| crystal | symmetry | case | functional | remark | ionization potential [eV] |
|---|---|---|---|---|---|
| Ge2PBr | - | Br-site I in a sheet, 1/8 substitution | HSE06@PBE | doubtful | 5.6 |
| Bi2Sb4Te6Se3 | - | sheet | DFT-HSE06 | - | 5.5 |
| zinc-blende SiGe | - | (110) slab, 9.8-Å-thick slab passivated with hydrogen | optB88-vdW | - | 4.6 |
| PbAs2Se2Te2 | R-3m, No. 166 | nanosheet, number of layers: 2 | rVV10 | - | 5.1 |
| B2NP | R3m, No. 160 | (11-20) slab, d_slab = 7.2 Å | DFT-PBEsol | - | 5.0 |
| tetragonal BaCu2S2 | - | (100) slab, d_slab = 7.7 Å | DFT-PBEsol | - | 3.8 |
| NaSc2AgO4 | C2/m, No. 12 | (010) slab, d_slab = 8.0 Å | DFT-PBEsol | - | 4.8 |
| CdHgZnTe3 | P3m1, No. 156 | (11-20) slab, d_slab = 6.7 Å | HSEsol | - | 5.6 |
| Si | - | (001) slab, 6.8-Å-thick slab passivated with hydrogen | AM05 | - | 5.2 |
| chalcopyrite AgInSe2 | - | (110) slab, d_slab = 6.4 Å | DFT-PBEsol | - | 5.6 |
| Pb4TeSSe2 | I4/mmm, No. 139 | (100) slab, d_slab = 6.2 Å | r2SCAN+rVV10 | - | 4.3 |
| MnZnCl4 | C2/m | sheet, 1 layer | r2SCAN+rVV10 | - | 7.0 |
| BaClBr | P4/nmm | (100) surface, 9.9 Å film | SCAN | - | 7.1 |
| Li4NH | I41/a, No. 88 | (001) slab, d_slab = 7.4 Å | DFT (LDA) | - | 2.6 |
| CsCl | - | (001)-oriented film, ca. 11 Å thick, outermost cesium exchanged for rubidium | DFT-PBE | - | 5.9 |
| HfZrSe4 | C2/m, No. 12 | nanosheet, 1 layer thick | rev-vdW-DF2 | - | 5.7 |